DFT results

PBEsol (partly with r2SCAN force constants) + T-matrix and Boltzmann transport run on 3C-SiC (F-43m), Ge incorporated on the C sublattice (GeC), charge +2, 2 unpaired electrons, no free-carrier scattering, 1e20 defects/cm³ (remark: the same calculation in r2SCAN missed its lab check on dopants that give free carriers; the defect's scattering is probably a little low; leaves out scattering by the defect's spin or reorientation; may not be converged in the phonon mesh; rough, as its electronic state depends on the k-points) finished: suppression of the phonon thermal conductivity at room temperature = 64 %, 300 K thermal resistivity rise due to defects = 3.7 m K/kW
PBEsol (partly with r2SCAN force constants) + T-matrix and Boltzmann transport run on Mg1 O1 (Fm-3m), Zn incorporated on the Mg sublattice (ZnMg), neutral, 1e20 defects/cm³ (remark: the same calculation in r2SCAN missed its lab check) finished: suppression of the phonon thermal conductivity at room temperature = 15 %, 300 K thermal resistivity rise due to defects = 3.3 m K/kW